We ran r2SCAN+rVV10 on Bi2 cluster adsorbed on monolayer WS$_{2}$ (most favorable adsorption geometry found, cluster unreacted with the surface) (remark: this method missed its lab check) and found that its energy gain per atom on clustering of isolated adatoms (positive if clustering is favorable) is 1.04 eV, its ΔE for detaching one adatom to infinite separation on the surface is 2.08 eV and its average energy per atom needed to remove all atoms of the cluster from the surface to vacuum as free atoms is 1.32 eV. We ran rev-vdW-DF2 on a 6-atom Ni cluster on the bare AlN(10$\bar{1}$0) surface (most favorable adsorption geometry found, cluster unreacted with the surface) (remark: the same calculation in r2SCAN+rVV10 missed its lab check) and found that its energy gain per atom on clustering of isolated adatoms (positive if clustering is favorable) is 0.81 eV and its ΔE for detaching one adatom to infinite separation on the surface is 0.88 eV. When a 2-atom Nb cluster on the bare NiAl(110) surface (most favorable adsorption geometry found, cluster unreacted with the surface) is calculated with r2SCAN+rVV10 (remark: this method missed its lab check), the energy gain per atom on clustering of isolated adatoms (positive if clustering is favorable) is 0.58 eV, the ΔE for detaching one adatom to infinite separation on the surface is 1.16 eV, the formation energy per metal atom (reference: bulk metal) is 1.88 eV and the average energy per atom needed to remove all atoms of the cluster from the surface to vacuum as free atoms is 4.88 eV. We ran rev-vdW-DF2 on Ta4 cluster adsorbed on monolayer MoTe$_{2}$ (most favorable adsorption geometry found, cluster unreacted with the surface) (remark: the same calculation in r2SCAN+rVV10 missed its lab check; rests on an intact structure that is metastable against reacting with the surface) and found that its energy gain per atom on clustering of isolated adatoms (positive if clustering is favorable) is 2.81 eV and its ΔE for detaching one adatom to infinite separation on the surface is 4.15 eV. When 6-atom Nb cluster on α-SiO$_{2}$(101) (cristobalite) with a surface F density of 4.9 nm⁻² (most favorable adsorption geometry found, cluster unreacted with the surface) is calculated with rev-vdW-DF2 (remark: the same calculation in r2SCAN+rVV10 missed its lab check; rests on an intact structure that is metastable against reacting with the surface), the energy gain per atom on clustering of isolated adatoms (positive if clustering is favorable) is 4.31 eV, the ΔE for detaching one adatom to infinite separation on the surface is 5.33 eV, the formation energy per metal atom (reference: bulk metal) is 2.58 eV, the fragmentation energy, N → 4 + 2 atoms, both fragments adsorbed is 5.59 eV and the fragmentation energy, N → 3 + 3 atoms, both fragments adsorbed is 5.65 eV. When a 5-atom W cluster on bare RuAl(110) (lowest form found, unreacted with the surface) is calculated with DFT-PBEsol (remark: the same calculation in r2SCAN+rVV10 missed its lab check), the energy gain per atom on clustering of isolated adatoms (positive if clustering is favorable) is 0.45 eV, the ΔE for detaching one adatom to infinite separation on the surface is 1.21 eV, the formation energy per metal atom (reference: bulk metal) is 1.50 eV, the average energy per atom needed to remove all atoms of the cluster from the surface to vacuum as free atoms is 7.64 eV and the fragmentation energy, N → 3 + 2 atoms, both fragments adsorbed is 1.58 eV. When Nb_5 on clean Ge(100)-p(2×2) with buckled dimers (most favorable adsorption geometry found, cluster unreacted with the surface) is calculated with rev-vdW-DF2 (remark: the same calculation in r2SCAN+rVV10 missed its lab check; may include a change of the surface itself; an atom lies within the surface; rests on an intact structure that is metastable against reacting with the surface), the energy gain per atom on clustering of isolated adatoms (positive if clustering is favorable) is 0.27 eV and the ΔE for detaching one adatom to infinite separation on the surface is -0.34 eV. When Pd6 adsorbed on single-layer 1T-HfS$_{2}$ (most favorable adsorption geometry found, cluster unreacted with the surface) is calculated with r2SCAN+rVV10 (remark: this method missed its lab check; a larger cell may hold a lower, longer shape), the energy gain per atom on clustering of isolated adatoms (positive if clustering is favorable) is -0.27 eV, the ΔE for detaching one adatom to infinite separation on the surface is -0.50 eV, the average energy per atom needed to remove all atoms of the cluster from the surface to vacuum as free atoms is 3.40 eV and the fragmentation energy, N → 3 + 3 atoms, both fragments adsorbed is -0.51 eV. When a 6-atom Sb cluster on bare TaC(100) (lowest form found, unreacted with the surface) is calculated with RPBE (remark: the same calculation in r2SCAN+rVV10 missed its lab check), the energy gain per atom on clustering of isolated adatoms (positive if clustering is favorable) is -0.19 eV, the ΔE for detaching one adatom to infinite separation on the surface is -0.29 eV, the average energy per atom needed to remove all atoms of the cluster from the surface to vacuum as free atoms is 2.43 eV, the fragmentation energy, N → 4 + 2 atoms, both fragments adsorbed is 0.27 eV and the fragmentation energy, N → 3 + 3 atoms, both fragments adsorbed is 0.44 eV. We ran r2SCAN+rVV10 on a 5-atom Mg nanocluster on the Si(100)-(2×1) surface whose dimer atoms are each terminated by one H (most favorable adsorption geometry found, cluster unreacted with the surface) (remark: this method missed its lab check; the intact adatom is only metastable; a larger cell may hold a lower, longer shape; rests on an intact structure that is metastable against reacting with the surface) and found that its energy gain per atom on clustering of isolated adatoms (positive if clustering is favorable) is 0.33 eV and its ΔE for detaching one adatom to infinite separation on the surface is 0.33 eV. We ran r2SCAN+rVV10 on zinc cluster containing 3 atoms, supported on silver(111) (most favorable adsorption geometry found, cluster unreacted with the surface) (remark: this method missed its lab check) and found that its energy gain per atom on clustering of isolated adatoms (positive if clustering is favorable) is 0.20 eV, its ΔE for detaching one adatom to infinite separation on the surface is 0.46 eV, its formation energy per metal atom (reference: bulk metal) is 0.40 eV and its average energy per atom needed to remove all atoms of the cluster from the surface to vacuum as free atoms is 1.28 eV. When manganese cluster containing 6 atoms, supported on rhodium(111) (most favorable adsorption geometry found, cluster unreacted with the surface) is calculated with DFT-PBEsol (remark: the same calculation in r2SCAN+rVV10 missed its lab check), the energy gain per atom on clustering of isolated adatoms (positive if clustering is favorable) is 0.27 eV, the ΔE for detaching one adatom to infinite separation on the surface is 0.41 eV, the average energy per atom needed to remove all atoms of the cluster from the surface to vacuum as free atoms is 4.26 eV, the fragmentation energy, N → 4 + 2 atoms, both fragments adsorbed is 0.69 eV and the fragmentation energy, N → 3 + 3 atoms, both fragments adsorbed is 0.61 eV. We ran rev-vdW-DF2 on a 4-atom Mn cluster on the bare InP(110) surface (most favorable adsorption geometry found, cluster unreacted with the surface) (remark: the same calculation in r2SCAN+rVV10 missed its lab check; an atom lies within the surface; the intact adatom is only metastable; rests on an intact structure that is metastable against reacting with the surface; its magnetic state differs between methods) and found that its energy gain per atom on clustering of isolated adatoms (positive if clustering is favorable) is 0.64 eV and its ΔE for detaching one adatom to infinite separation on the surface is 0.87 eV. When a 3-atom Sn cluster on monolayer h-BN (lowest form found, unreacted with the surface) is calculated with rev-vdW-DF2 (remark: the same calculation in r2SCAN+rVV10 missed its lab check), the energy gain per atom on clustering of isolated adatoms (positive if clustering is favorable) is 1.52 eV and the ΔE for detaching one adatom to infinite separation on the surface is 2.58 eV. When a 3-atom Sb cluster on monolayer 1T-PtSe2 (lowest form found, unreacted with the surface) is calculated with DFT-PBEsol (remark: the same calculation in r2SCAN+rVV10 missed its lab check; the intact adatom is only metastable), the energy gain per atom on clustering of isolated adatoms (positive if clustering is favorable) is 1.46 eV and the ΔE for detaching one adatom to infinite separation on the surface is 2.10 eV. When cluster of 3 Pd atoms on freestanding single-layer MoS$_{2}$ with one S vacancy per 16 top-layer S sites (most favorable adsorption geometry found, cluster unreacted with the surface) is calculated with r2SCAN+rVV10 (remark: this method missed its lab check; each separated part has a vacancy of its own; the flat form isn't level), the energy gain per atom on clustering of isolated adatoms (positive if clustering is favorable) is -1.15 eV and the ΔE for detaching one adatom to infinite separation on the surface is -1.60 eV.